First-principles data

formula; space group; case; method; remark; result
surface reaction CH3CH2I_ads → CH2CH2I_ads + H_ads on Ir(111) with 7.8 × 10¹⁴ cm⁻² of preadsorbed Cl; -; surface cell area 1.03 nm²; harmonic transition-state theory on RPBE//rev-vdW-DF2; "the barrier may be too high, as the path starts above the reactants' lowest state; the layer rearranges into a higher form than its reference, and a lower one may exist; the search may have missed a lower arrangement of the layer"; "lg(k_rev/s⁻¹) at 300 °C, site-normalised, unit coverages 12.3; log10 of the reactive sticking coefficient at 300 °C, neglecting site blocking by the layer -22.7"
a-Ga-Zn-O (cation ratio Ga:Zn = 1:5); -; "Zn atom (with a share of the trapped electrons; neighbours O at 1.98, 2.07 and 2.09 Å; nearest metal Zn at 2.54 Å; 1.74 Å from the defect) at an O vacancy (charge 0; the missing O was bonded to 4 Zn; nearest metals Zn at 1.3 Å, Zn at 1.7 Å, Zn at 1.8 Å, Zn at 2.9 Å and Zn at 3.5 Å)"; LAK on r²SCAN geometries; "such values missed their lab check; a learned potential made the glass"; "electric quadrupole interaction constant C_Q(⁶⁷Zn) 15.6 MHz; quadrupole asymmetry parameter η 0.72"
CHF3/bixbyite-Y2O3(111) (clean surface); -; coverage 0.52 × 10¹⁴ cm⁻², molecular state; rev-vdW-DF2//r²SCAN+rVV10; not checked against measurements; Ead (negative values indicate attraction to the surface) -0.62 eV
penetration of atomic oxygen into the aluminum-terminated (100) surface of RuAl; -; O_ads → O_sub for the weakest-bound of 7 adatoms per cell (9.8 atoms nm⁻²), minimum-energy sites, subsurface site taken within the first 2.15 Å, coadsorbates staying on the surface; RPBE + harmonic transition-state theory on rescaled rev-vdW-DF2 geometries and vibrations; "not checked against measurements; the layer reconstructs the surface, and other reconstructions may be lower; a whole plane shifted sideways, so it may depend on the slab's size; rough, as the saddle is mainly a motion of other atoms; the saddle leads to a state with another adatom moved"; "log₁₀(k/s⁻¹) at 200 °C 1.7; log₁₀(k/s⁻¹) at 300 °C 3.7; log₁₀(k/s⁻¹) at 400 °C 5.1"
TaN; P-62m; Be migration by the vacancy mechanism, on Ta's site, paired with a vacancy of Ta; RPBE on r²SCAN geometries; "not checked against measurements; activation energies built on it missed their lab check"; "diffusion barrier along [001] 4.31 eV; upper-bound activation energy for migration in three dimensions 4.31 eV; highest transition-state energy among the impurity hops, referenced to the ground-state impurity–vacancy complex 2.64 eV"
adsorbed SiH3 on the Si-terminated CoSi2(111) slab with a preadsorbed iPr-dad coverage of 0.7 nm⁻²; -; 1.49 nm² cell, iPr-dad: 1,4-diisopropyl-1,4-diazabutadiene; r²SCAN+rVV10//rev-vdW-DF2; "the same calculation in rev-vdW-DF2 missed its lab check on clean surfaces; the clean surface's cell may differ in width"; adsorption energy relative to that on the clean surface (positive = destabilized) -0.12 eV
Ir3 Ta1; Pm-3m; (100) slab, L1_2 ordered, 15.6 Å slab (1×1, relaxed), cut at an interlayer gap of 1.95 Å, Ir-Ta and Ir terminations, Ir-terminated face, Ta atom at depth 1.76 Å from the top atom; r2SCAN meta-GGA; -; "outward displacement from the ideal bulk position 0.07 Å; lateral displacement relative to the bulk-terminated position 0.00 Å; Bader charge 1.79 e; d_min(Ta-Ir) 2.625 Å"
single cobalt adatom on Al(111) whose surface layer is a quarter Zn; -; -; r²SCAN+rVV10; "this method missed its lab check on metal adatoms; a lower site may have been missed; functionals disagree on its spin; the added element's arrangement is assumed; one such structure, met by chance"; atomic adsorption energy with respect to the isolated atom, once incorporated into or reconstructing the surface -5.057 eV
hydroxylated (101) surface of α-cristobalite SiO2, 4.9 OH nm⁻², all single silanols; -; "reaction O-Ru(C5H5)* + O3 → O-Ru(C5H5O3)* (oxidant's insertion; following O-H* + RuCp2 → O-Ru(C5H5)* + CpH; the grafted Ru is bonded to one O and one OH of the surface), 1.63 nm² surface cell"; r²SCAN+rVV10; its electronic state is in doubt; ZPE(TS) − ZPE(separated reactants) 0.04 eV
Si(110) covered with hydrogen except at the reacting site; -; "band of the bend of SiH bonded to three Si (mixed with the bend of SiH bonded to Ge and two Si; one mode per cell) beside the reacting site before the step SiH2Cl2(g) → SiHCl2* + H* (at two bonded surface atoms (bare Ge and bare Ge)), cell area 1.3 nm²"; rev-vdW-DF2; not checked against measurements; IR intensity per cell with the field normal to the surface 0.0 km/mol
4H-silicon carbide; -; nearest-neighbor Mg_{Si}–F_{i} pair, 4H polytype, charge 0, Cs symmetry, atom: the defect's F, with 1 C and 1 Mg as neighbours; r2SCAN meta-GGA; -; C–F–Mg bond angle 146 °
otherwise H-covered Al0.5Ga0.5N(0001); -; "reaction NH3(g) + CH3* → NH2* + CH4(g) (exchange with a surface group; the molecule's H atom bonds to the surface group's C atom, and the rest of the molecule stays on the surface) at a surface Ga atom, H on three top atoms in four, a neighbouring Ga bears H, 1.02 nm² cell"; r²SCAN+rVV10; "not checked against measurements; one random arrangement of the alloy"; "barrier height ΔE‡ referenced to the adsorbed reactant state 1.52 eV; energy of the transition state with respect to the infinitely separated reactants -0.92 eV; ΔE‡_rev (adsorbed products → TS) 0.58 eV"
tetragonal PbZr0.5Ti0.5O3(001) thin film (space group P4mm) with palladium (001) top and bottom electrodes shorted together; -; 16 cation planes thick, ending in (Zr,Ti)O2 below and PbO above, ordered alloy, fcc Pd strained to fit the film, single domain, polarized away from the top interface; RPBE on r²SCAN+rVV10 geometries; "the same calculation in HSE06 missed its lab check; an interface reacted"; "electron SBH at the interface on the tail side of the polarization vector 1.59 eV; electron injection barrier at the electrode to which the polarization points 0.41 eV; EF − EV at the interface that the polarisation points away from 0.91 eV; φBp at the interface where P points from the film into the electrode 2.09 eV"
ordered Hf0.5Zr0.5O2; Pc; nearest-neighbor Mg_{Hf}–Sr_{Hf} pair, polar orthorhombic phase, Hf and Zr in alternate (001) planes, charge -1, spin 1/2, about C1 symmetry, nucleus: Zr with 7 O at 2.04 to 2.50 Å, 3.46 Å from the atom with the most spin; r²SCAN on HSE06 geometries; this charge is never the stable one; "quadrupole interaction constant eQV_zz/h for zirconium-91 -64.8 MHz; spin density integrated over the atom's Voronoi cell -0.003 electrons"
a-In-Ga-O (cation ratio In:Ga = 2:1); -; "O atom (bonded to 3 In and 1 Ga; 2.75 Å from the defect) at an O vacancy holding one H (charge -1; as H on metal; the missing O was bonded to 1 In and 2 Ga; nearest metals In at 1.5 Å, Ga at 2.1 Å, Ga at 2.1 Å, In at 3.2 Å and Ga at 3.4 Å)"; HSE06 on r²SCAN geometries; "such values missed their lab check; a learned potential made the glass; the structure isn't a minimum in HSE06; it may ionize in a larger cell; metals trap two of the electrons, and in HSE06 such forms are almost never as stable as charge +1"; electric quadrupole coupling constant C_Q of the O-17 nucleus 5.16 MHz
a-Ga-Zn-O (cation ratio Ga:Zn = 2:1); -; "Ga atom (with a share of the trapped electrons; neighbours O at 1.84, 1.85 and 1.95 Å; nearest metal Ga at 2.43 Å; 1.62 Å from the defect) at an O vacancy (charge 0; the missing O was bonded to 2 Ga and 2 Zn; nearest metals Ga at 1.6 Å, Ga at 1.8 Å, Zn at 2.5 Å, Zn at 2.6 Å and Zn at 2.8 Å)"; r²SCAN ΔSCF; "not checked against measurements; a learned potential made the glass"; Ga 2p core-level binding energy shift relative to the Ga average in the defect-free film -0.66 eV
rocksalt magnesium oxide; -; nearest-neighbor B_{Mg}–H_{i} pair, charge +1, spin 1/2, about Cs symmetry, nucleus: O with 1 B at 1.51 Å and 5 Mg at 2.10 to 2.38 Å, 1.51 Å from the atom with the most spin, mean of 2 alike; HSE06 hybrid DFT; this charge is never the stable one; local p-channel spin population (PAW-sphere projection) 0.038 electrons
reaction SiCl* → Cl* + Si* on Ni-terminated δ-Ni2Si(100) (axes b < a < c) precovered with 3.8 SiCl per nm²; -; surface cell area 1.05 nm²; r²SCAN+rVV10//rev-vdW-DF2; not checked against measurements; reaction energy with each species adsorbed separately 0.22 eV
amorphous In-Ga-Zn oxide (In:Ga:Zn = 5:1:3); -; "O atom (of a hydroxyl; neighbours Zn at 2.06 Å (which has 4 O), Zn at 2.09 Å (4 O), In at 2.27 Å (4 O); H at 0.987 Å; 0.99 Å from the defect) at an O vacancy holding two H (charge +2; as one H on metal and a hydroxyl; the missing O was bonded to 2 In, 1 Ga and 1 Zn; nearest metals In at 2.2 Å, Zn at 2.2 Å, In at 2.3 Å, Ga at 2.3 Å and In at 3.4 Å)"; LAK ΔSCF on r²SCAN geometries; "a learned potential made the glass; without the cell's charged background, about 0.2 eV higher per unit of positive charge"; O 1s core-level binding energy shift relative to the O average in the defect-free film 1.75 eV
RhCl(CO)2···CH3C(O)OH reactant complex on the gas-phase protonolysis pathway to Rh(CH3C(O)O)(CO)2 + HCl; -; singlet state; ωB97M-V//ωB97X-D3(BJ); not checked against measurements; enthalpy at 298 K with respect to the infinitely separated reactants -141.3 kJ mol⁻¹
diffusion of the Si self-interstitial along the coincidence interface of B20 CoSi(001) with bcc Ta(110); -; 6:15 coincidence cell, rotation angle 1°, Ta strained by 2.7% and -3.2%; RPBE; "the same calculation in r2SCAN missed its lab check; an idealized interface; not relaxed in its magnetic state; the interface was relaxed in a higher electronic state"; "diffusion barrier along [100] 1.54 eV; diffusion barrier along [010] 1.54 eV"
Sn(OH)3–OSn(OH)3 + H2O (aqueous Sn–O cleavage assisted by NH3, SnO2 cluster model); -; extra explicit H2O: 3, etchant: 1 mol/L, reaction type: hydrolysis; ωB97M-V/SMD//B3LYP-D4; "this method missed its lab check; the metal has fewer neighbors than in many solids, so may react far more easily than its film; the metal may hold too few waters; ωB97M-V's barriers on metals are below measured ones; forms with a further bridge, which can be much lower, were left out"; "continuum solvation contribution to ΔG‡ at 25 °C 37.1 kJ mol⁻¹; zero-point vibrational energy (ZPVE) contribution to the Gibbs energy of activation at 25 °C -2.7 kJ mol⁻¹; ΔH‡_thermal (25 °C, excl. ZPE) -0.6 kJ mol⁻¹; entropy correction (-TΔS) to the Gibbs activation energy at 25 °C 0.1 kJ mol⁻¹"
stibnite Sb2S3; Pnma; interstitial F, with the pure elements as reservoirs; r²SCAN+rVV10 with HSE06 band edges; "a lower state may be missing; not checked against measurements"; "defect formation energy at mid-gap -2.66 eV; most stable charge state with the Fermi level at midgap -1 e"
polar orthorhombic (Pca21) ZrO2 with Ho on 6.25% of the cation sites and compensating vacancies on 1.56% of the O sites; -; stress-free, one quasi-random Zr30Ho2O63 cell; r²SCAN+rVV10; not checked against measurements; "arithmetic mean of the Voigt and Reuss bulk moduli 207 GPa; Hill shear modulus, GH 100 GPa"
Ba5Sn4O13 (Ruddlesden-Popper); -; I4/mmm, zero stress, ideal RP cell axes, a ≤ b; PBEsol on r²SCAN+rVV10 geometries; not checked against measurements; "mean Z*aa(O) -2.41 e; mean O BEC along b -2.41 e; ⟨Z*cc⟩ of O -2.37 e"
Ru at the Σ17 (410) symmetric tilt grain boundary ([001] tilt axis) in fcc Cu; -; 1 solute atom per 0.79 nm²; r2SCAN meta-GGA; not checked against measurements; ΔE_seg,FS from substitutional bulk Cu, solute in as-cleaved position, negative if bound 0.54 eV
clean m-ZrO2(001); -; "Cl atom (in ClMoO2; bonded to Mo) of reacted MoO2Cl2 (split into ClMoO2 (on O and Zr) and Cl (on Zr)), surface coverage 0.93 nm⁻²"; PBEsol ΔSCF on r²SCAN+rVV10 geometries; "its lab check passed, but had no case like this; the surface is metastable, as it has a lower form; other products may be lower"; EB(Cl 2p3/2) (adsorbate-free surface E_vac = 0, calibrated to one experimental line) 204.81 eV
MoF3 adsorbed on silicon-terminated Mo3Si(110) after deposition of 17.7 at./nm² of silicon; -; surface cell area 1.35 nm²; optB88-vdW//rev-vdW-DF2; "the same calculation in rev-vdW-DF2 missed its lab check on clean surfaces; an adsorbed state may be short-lived; the search may have missed a lower arrangement of the layer"; "adsorption energy, with more negative values meaning stronger binding -2.98 eV; adsorption energy relative to that on the clean surface (positive = destabilized) 0.74 eV"
ZrC; Fm-3m; Ag migration by the vacancy mechanism, on Zr's site, paired with a vacancy of Zr; PBEsol on r²SCAN geometries; "not checked against measurements; a lower resting form isn't counted"; solute–vacancy binding enthalpy at 0 K (positive when the pair is bound) 3.48 eV
MgAl2O4 spinel; Fd-3m; interstitial Ar; r²SCAN with HSE06 band edges; "not converged with the cell's size; a lower state may be missing; the carriers may be the host's own; the host's gap may be too narrow; the carriers probably lie mostly on the host's atoms"; "charge-state transition level (0/+) referenced to the VBM 2.98 eV; charge-state transition level (0/+) under the CBM 4.20 eV"
zirconium nitride (ZrN); Fm-3m; O_{i} diffusion; PBEsol on rescaled r²SCAN geometries; not checked against measurements; "Em (3D diffusion, without ZPE) 2.43 eV; Em for 3D diffusion (incl. r2SCAN ZPE) 2.39 eV"
diamond (carbon); -; Pt_{C} defect, charge +1, spin 1/2, about C3v symmetry, nucleus: C with 3 C at 1.50 Å and 1 Pt at 1.86 Å, with the most spin; HSE06 hybrid DFT; -; "smallest-magnitude principal value of the ¹³C hyperfine tensor 12.7 MHz; intermediate-magnitude principal value of the ¹³C hyperfine tensor 12.7 MHz; A(¹³C) principal value (largest in magnitude) 150 MHz; core-polarization correction to the ¹³C Fermi-contact hyperfine coupling -56.0 MHz"